First-principles data

Calculations on Y2NiMg [P4/mmm] with r2SCAN meta-GGA yield a phonon-induced electrical resistivity parallel to the basal plane at 300 K of 20.47 uOhm cm, an electron-phonon coupling constant λ of 0.343 and an electron mean free path at 300 K of 6.776 nm.

Calculations on TaWMo4 [Cmmm, #65] (-1% isotropic strain within the (010) plane) with EAM (force field) yield a lowest q = 0 optical phonon frequency ν_opt (minus sign if imaginary) of 134.8 cm⁻¹.

With PET-MAD-S 1.6+D3(BJ) (machine-learned potential), we obtain for CsRbCd2P2 [P4mm, #99] (+0.8% isotropic strain within the (001) plane) (remark: without LO-TO splitting) a top zone-centre optical mode of 242 cm⁻¹.

With PET-OMat-S (machine-learned potential), we obtain for Al3P2As [I-4m2, #119] (+1% isotropic strain within the (001) plane) a ΔE vs. the undeformed cell of 1.595 meV atom⁻¹ and a mean biaxial stress (tension positive) of 1.160 GPa.